Computed values

## amorphous Si3N4 bearing 4.3 fluorine atoms and 4.3 NH groups per square nanometer, reaction Ru(tmm)(CO)3 → RuC7H6O3* (in which the surface's Si-N bond parts; Ru(tmm)(CO)3 = tricarbonyl(trimethylenemethane)ruthenium), 1.16 nm² supercell
optB88-vdW//r²SCAN+rVV10 results
remark: not checked against measurements; its edge-sharing tetrahedra may be unusually reactive; one patch of a glass that a learned potential made; the slab has a lower form
ΔEr for forming the adsorbed products from the non-interacting reactants: -0.19 eV

## low-cristobalite SiO2(101) carrying 4.9 single (Q³) SiOH groups per 100 Å², reaction O-SiH2(NHtBu)* + H → O-SiH(NHtBu)* + H2 (hydrogen abstraction by a radical; following O-H* + SiH2(NHtBu)2 → O-SiH2(NHtBu)* + tBuNH2; the grafted Si is bonded to one O of the surface), 1.63 nm² supercell
HSE06-D3(BJ)//r²SCAN+rVV10 results
remark: not checked against measurements
reaction energy from separated reactants to separated products: -0.53 eV
energy of reaction with all products still adsorbed, relative to the isolated reactants: -0.61 eV
energy required to desorb the gaseous product: 0.08 eV